Simulation summary

Sc2ZrRu2CuAg (space group I4mm) by DFT (r2SCAN) -> elastic shear modulus 68 GPa, Young's modulus 175 GPa
Ag2HgGeSe3S (space group Cm) by a search for surface states (r2SCAN+rVV10) (remark: a learned potential puts a cut that couldn't be used 0.07 J/m² lower; a narrow gap among heavy atoms, without spin-orbit coupling) -> calculated band gap of the surface at the semilocal level 0.30 eV
Ir2AgP2Br (space group I4/mmm) by DFT (r2SCAN) -> bulk modulus 84 GPa
Sm5Ag2Sb (space group I4/mcm), (112) surface by r2SCAN+rVV10 -> work function φ 3.03 eV
orthorhombic SmInO3 by DFT (r2SCAN) -> formation enthalpy -2.79 eV atom⁻¹
(201)-oriented La6Nd4Ir23 surface (space group C2/m) by PET-MAD -> adsorption energy of intact N2 from a machine-learned potential, with geometries optimized by the same potential -1.17 eV
NiPSe (space group Pbca) by DFT (r2SCAN) -> ρ 5.92 g/cm³, formation energy with respect to competing phases 52 meV atom⁻¹, energy of cohesion 3.85 eV atom⁻¹, total DOS at the Fermi energy 0.59 per eV per atom
Pd5Cu2In (space group P4/mmm) by DFT (r2SCAN) -> total magnetic moment per atom 0.00 μB per atom
CdSiN2 (space group Pna21) by G0W0 with spin-orbit coupling -> calculated band-gap energy 3.09 eV
LaIrC2 (space group P41) by DFT (r2SCAN) -> calculated band-gap energy 0.00 eV
Dy2O2(CN2) (space group P-3m1) by DFT (r2SCAN) -> elastic shear modulus 28 GPa, Young's modulus 78 GPa
KNa2AuO2 (space group Ibam) by DFT (r2SCAN) -> total magnetic moment per atom 0.00 μB per atom